Computed values

With r2SCAN on HSE06 geometries, we obtain for the Va<sub>O</sub>–Va<sub>Hf</sub> pair in monoclinic HfO<sub>2</sub> [P2<sub>1</sub>/c, No. 14] (charge -1, spin 1/2, on the O site with 3 Hf at a mean 2.08 Å, about C1 symmetry, nucleus: O with 2 Hf at 1.93 to 1.98 Å, 2.79 Å from the atom with the most spin) (remark: this charge is never the stable one) a quadrupole coupling eQVzz/h of ¹⁷O of 1.34 MHz and a net spin on the atom (in its Voronoi cell) of 0.047 electrons.

With r2SCAN on HSE06 geometries, we obtain for the Va<sub>O</sub>–B<sub>Si</sub> pair in quartz (SiO<sub>2</sub>) [P3<sub>2</sub>21, No. 154] (charge 0, spin 1/2, about C1 symmetry, nucleus: O with 1 B at 1.36 Å and 1 Si at 1.62 Å, 3.55 Å from the atom with the most spin) a quadrupole coupling eQVzz/h of ¹⁷O of -5.62 MHz and a net spin on the atom (in its Voronoi cell) of 0.016 electrons.

With r2SCAN on HSE06 geometries, we obtain for Va<sub>Al</sub> in theta-Al<sub>2</sub>O<sub>3</sub> (charge 0, spin 3/2, on the Al site with 4 O at a mean 1.77 Å, about C2 symmetry, nucleus: O with 3 Al at 1.80 to 1.93 Å, 3.06 Å from the atom with the most spin, mean of 2 alike) (remark: the ground state is unsure) a quadrupole coupling eQVzz/h of ¹⁷O of -6.15 MHz and a net spin on the atom (in its Voronoi cell) of 0.462 electrons.

With r2SCAN on HSE06 geometries, we obtain for the Va<sub>In</sub>–Zn<sub>In</sub> pair in c-In<sub>2</sub>O<sub>3</sub> (charge -1, spin 1/2, on the In site with 6 O at a mean 2.18 Å and the In site with 6 O at a mean 2.19 Å, about C1 symmetry, nucleus: O with 1 Zn at 2.13 Å and 3 In at 2.17 to 2.20 Å, 2.88 Å from the atom with the most spin) (remark: the sign means little, as η is near 1) a quadrupole coupling eQVzz/h of ¹⁷O of 0.80 MHz.

With r2SCAN on HSE06 geometries, we obtain for a vacancy of In in InGaZnO4 [P2/m] (Ga and Zn ordered in rows, charge 0, spin 1/2, on the In site with 6 O at a mean 2.19 Å, about C1 symmetry, nucleus: O with 2 Ga at 1.87 to 1.91 Å and 1 Zn at 2.00 Å, 2.76 Å from the atom with the most spin) (remark: the state is in doubt) a quadrupole coupling eQVzz/h of ¹⁷O of 4.97 MHz and a net spin on the atom (in its Voronoi cell) of 0.021 electrons.

With r2SCAN on HSE06 geometries, we obtain for Ge<sub>Zr</sub> in monoclinic ZrO<sub>2</sub> (charge +1, spin 1/2, about C1 symmetry, nucleus: O with 3 Zr at 2.14 to 2.21 Å, with the most spin) a quadrupole coupling eQVzz/h of ¹⁷O of -10.7 MHz and a net spin on the atom (in its Voronoi cell) of 0.675 electrons.

With r2SCAN on HSE06 geometries, we obtain for La on Zr's site in HfZrO4 [Pc] (polar orthorhombic phase, Hf and Zr in alternate (001) planes, charge +2, spin 3/2, about C1 symmetry, nucleus: O with 2 Hf at 2.08 to 2.09 Å, 1 O at 2.29 Å and 1 La at 2.43 Å, 4.4 Å from the atom with the most spin) (remark: a lower, rearranged state exists; the ground state is unsure; the defect's images may have set the spin's place) a quadrupole coupling eQVzz/h of ¹⁷O of -5.54 MHz and a net spin on the atom (in its Voronoi cell) of 0.362 electrons.

Calculations on Al<sub>Ti</sub> in rutile TiO<sub>2</sub> [P4<sub>2</sub>/mnm, No. 136] (charge 0, spin 1/2, about C1 symmetry, nucleus: O with 3 Ti at 1.90 to 2.02 Å, 2.77 Å from the atom with the most spin, mean of 2 alike) with DFT-HSE06 (remark: the sign means little, as η is near 1) yield a quadrupole coupling eQVzz/h of ¹⁷O of 1.71 MHz and a field-gradient asymmetry η of 0.90.

Calculations on Va<sub>O</sub> in cubic Y<sub>2</sub>O<sub>3</sub> (charge +1, spin 1/2, about C1 symmetry, nucleus: O with 4 Y at 2.24 to 2.34 Å, 4.54 Å from the atom with the most spin) with r2SCAN on HSE06 geometries yield a quadrupole coupling eQVzz/h of ¹⁷O of 0.68 MHz and a net spin on the atom (in its Voronoi cell) of 0.033 electrons.

With PBEsol on HSE06 geometries, we obtain for H<sub>i</sub> in hafnon (HfSiO<sub>4</sub>) (charge 0, spin 1/2, about C2 symmetry, nucleus: O with 1 Si at 1.63 Å and 2 Hf at 2.12 to 2.26 Å, 2.49 Å from the atom with the most spin, mean of 2 alike) (remark: this charge is never the stable one; the sign means little, as η is near 1) a quadrupole coupling eQVzz/h of ¹⁷O of -2.61 MHz.

Calculations on Au on Zn's site in wurtzite ZnO [P63mc] (charge 0, spin 1/2, about Cs symmetry, nucleus: O with 4 Zn at 1.97 to 2.00 Å, 5.31 Å from the atom with the most spin) with DD-PBE0 on HSE06 geometries yield a quadrupole coupling eQVzz/h of ¹⁷O of -0.38 MHz and a net spin on the atom (in its Voronoi cell) of 0.008 electrons.

Calculations on Va<sub>Si</sub> in zircon (ZrSiO<sub>4</sub>) (charge -3, spin 1/2, about Cs symmetry, nucleus: O with 1 Si at 1.62 Å and 2 Zr at 2.27 to 2.28 Å, 2.23 Å from the atom with the most spin) with r2SCAN on HSE06 geometries (remark: this charge is never the stable one) yield a quadrupole coupling eQVzz/h of ¹⁷O of -3.76 MHz and a net spin on the atom (in its Voronoi cell) of 0.085 electrons.

With r2SCAN on HSE06 geometries, we obtain for Fe<sub>Sn</sub> in rutile SnO<sub>2</sub> [P4<sub>2</sub>/mnm, No. 136] (charge 0, spin 2, about D2h symmetry, nucleus: O with 3 Sn at 2.05 to 2.07 Å, 4.69 Å from the atom with the most spin, mean of 2 alike) a quadrupole coupling eQVzz/h of ¹⁷O of 6.27 MHz and a net spin on the atom (in its Voronoi cell) of 0.009 electrons.